According to LDA, orthorhombic SrMgCu₁₀ [Pmmm, orthorhombic] has a density of states within about 0.4 eV of the Fermi level of 0.331 states/eV per atom.

According to r2SCAN+SOC, trigonal TaWGe [P31m, trigonal] has a density of states within about 0.4 eV of the Fermi level of 0.368 states/eV per atom.